According to r2SCAN meta-GGA, omega-titanium has a unit cell dimension a of 4.568 angstrom and a c-axis lattice parameter of 2.824 angstrom. In experiments on it, a = 4.625, c = 2.813 Å (ω, hexagonal, 298 K).
At the HSE06 hybrid DFT level, orthorhombic RhInO3 (Pnma) shows a unit cell dimension a of 5.402 angstrom, a b of 7.686 angstrom, a c-axis lattice parameter of 5.241 angstrom, a theoretical density of 8.113 g/cm³, an average nearest-neighbor distance of 2.049 angstrom and a minimum nearest-neighbour distance of 2.011 angstrom.
According to DFT (PBEsol), tetragonal AuCo2Te4 (I41/amd) has a unit cell dimension a of 7.636 angstrom and a c-axis lattice parameter of 10.79 angstrom.
At the r2SCAN meta-GGA level, TiCoNi2Si2 (P21/m) shows a unit cell dimension a of 5.738 angstrom, a b of 3.560 angstrom, a c-axis lattice parameter of 6.941 angstrom, a theoretical density of 6.574 g/cm³, an average nearest-neighbor distance of 2.313 angstrom and an interaxial angle β in the conventional cell of 92.47 deg.
According to r2SCAN meta-GGA, BaGeP2 (I-42d) has a unit cell dimension a of 7.214 angstrom and a c-axis lattice parameter of 7.991 angstrom.
At the r2SCAN meta-GGA level, Sc substituting for Y (next to 6 S) in Y3SeS2 (P-3m1) (1 in 12) shows a unit cell dimension a of 3.945 angstrom, a c-axis lattice parameter of 9.682 angstrom, an avg. dopant–NN distance (6 neighbors) of 2.690 angstrom and an atomic volume change ΔΩ/Ω_0 of -1.214 %.
At the HSE06 hybrid DFT level, Cs3TeO3F3 (R3) shows a unit cell dimension a of 6.778 angstrom and a c-axis lattice parameter of 16.62 angstrom.
At the DFT (PBEsol) level, orthorhombic PtHoSi (Pnma) shows a unit cell dimension a of 6.931 angstrom, a b of 4.270 angstrom, a c-axis lattice parameter of 7.319 angstrom, a theoretical density of 11.90 g/cm³, an average nearest-neighbor distance of 2.638 angstrom and a minimum nearest-neighbour distance of 2.489 angstrom.
According to r2SCAN meta-GGA, the Zn_{Ga} defect (site 5 of 8) in monoclinic Ga8P2As5Sb (Pm) (substitution level 1/16) has a unit cell dimension a of 6.952 angstrom, a b of 3.953 angstrom, a c-axis lattice parameter of 13.23 angstrom, an avg. dopant–NN distance (4 neighbors) of 2.425 angstrom and an atomic volume change ΔΩ/Ω_0 of -0.398 %.
According to r2SCAN meta-GGA, the O_{N} defect (site 2 of 5) in tetragonal Sc7YN8 (P4/mmm) (with 12.5% oxygen) has a unit cell dimension a of 3.218 angstrom, a c-axis lattice parameter of 18.21 angstrom, an avg. dopant–NN distance (6 neighbors) of 2.283 angstrom and an atomic volume change ΔΩ/Ω_0 of -0.493 %.
According to r2SCAN meta-GGA, tetragonal Ir5Mo4Mg (P4/mmm) has a unit cell dimension a of 2.787 angstrom, a c-axis lattice parameter of 19.04 angstrom, a theoretical density of 15.37 g/cm³, an average nearest-neighbor distance of 2.712 angstrom and a minimum nearest-neighbour distance of 2.666 angstrom.
According to r2SCAN meta-GGA, the Au_{Cu} defect in orthorhombic SnNiCuAg (Ama2) (substitution level 1/8) has a unit cell dimension a of 4.363 angstrom, a b of 8.926 angstrom, a c-axis lattice parameter of 6.286 angstrom, an avg. dopant–NN distance (11 neighbors) of 2.813 angstrom and an atomic volume change ΔΩ/Ω_0 of 1.657 %.
At the r2SCAN meta-GGA level, the Mn_{Cu} defect in cubic ZnCuNiRh (F-43m) (substitution level 1/8) shows a unit cell dimension a of 5.818 angstrom, an avg. dopant–NN distance (8 neighbors) of 2.533 angstrom and an atomic volume change ΔΩ/Ω_0 of 0.760 %.
At the HSE06 hybrid DFT level, the P_{S} defect (next to 3 Bi) in monoclinic BiScS3 (P21/m) (substitution level 1/24) shows a unit cell dimension a of 6.386 angstrom, a b of 3.833 angstrom, a c-axis lattice parameter of 11.35 angstrom, an avg. dopant–NN distance (3 neighbors) of 2.841 angstrom and an atomic volume change ΔΩ/Ω_0 of 0.752 %.
At the r2SCAN meta-GGA level, the Na_{Ge} defect (site 2 of 3) in trigonal IrGe4 (P3121) (substitution level 1/24) shows a unit cell dimension a of 6.261 angstrom, a c-axis lattice parameter of 7.867 angstrom, an avg. dopant–NN distance (4 neighbors) of 2.849 angstrom and an atomic volume change ΔΩ/Ω_0 of 1.708 %.
According to r2SCAN meta-GGA, Y3Sc2InN6 (C2) has a unit cell dimension a of 5.835 angstrom, a b of 10.02 angstrom and a c-axis lattice parameter of 5.806 angstrom.
According to r2SCAN meta-GGA, tetragonal GaCu2Pt9 (P4/mmm) has a unit cell dimension a of 3.891 angstrom and a c-axis lattice parameter of 11.58 angstrom.
According to r2SCAN+rVV10, Cr substituting for Mo (next to 6 Se) in NbMo3Se4Te4 (P3m1) (1 in 9) (remark: doubtful: the cells may be in different spin or electronic states, so their differences needn't come from the stated change) has a unit cell dimension a of 3.472 angstrom and an atomic volume change ΔΩ/Ω_0 of 0.561 %.
According to r2SCAN meta-GGA, Y2Al3 (Cmcm) has a unit cell dimension a of 3.637 angstrom, a b of 27.43 angstrom, a c-axis lattice parameter of 4.494 angstrom, a theoretical density of 3.833 g/cm³, an average nearest-neighbor distance of 2.823 angstrom and an average distance from Al to its 2 nearest neighbors of 2.629 angstrom.
At the r2SCAN meta-GGA level, orthorhombic In2TeMoO8 (Cmmm) shows a unit cell dimension a of 6.681 angstrom, a b of 6.869 angstrom, a c-axis lattice parameter of 6.431 angstrom, a theoretical density of 6.540 g/cm³, an average nearest-neighbor distance of 1.998 angstrom and a minimum nearest-neighbour distance of 1.902 angstrom.
According to DFT (PBEsol), Zr substituting for Co in CoPt3 (Pm-3m) (1 in 8) has a unit cell dimension a of 3.855 angstrom, an avg. dopant–NN distance (12 neighbors) of 2.767 angstrom and an atomic volume change ΔΩ/Ω_0 of 1.952 %.
At the r2SCAN meta-GGA level, Sr substituting for La in CaLa2CoO6 (R-3) (1 in 8) shows a unit cell dimension a of 5.742 angstrom, a c-axis lattice parameter of 13.39 angstrom, an avg. dopant–NN distance (6 neighbors) of 2.631 angstrom and an atomic volume change ΔΩ/Ω_0 of 0.122 %.
According to r2SCAN meta-GGA, the Ga_{Cu} defect (site 1 of 2) in enargite-type copper selenophosphate (substitution level 1/12) has a unit cell dimension a of 7.955 angstrom, a b of 6.621 angstrom, a c-axis lattice parameter of 6.362 angstrom, an avg. dopant–NN distance (4 neighbors) of 2.410 angstrom and an atomic volume change ΔΩ/Ω_0 of 2.678 %.
According to r2SCAN meta-GGA, Cd2Hg2SSe3 (Pm) has a unit cell dimension a of 7.035 angstrom, a b of 4.311 angstrom and a c-axis lattice parameter of 7.466 angstrom.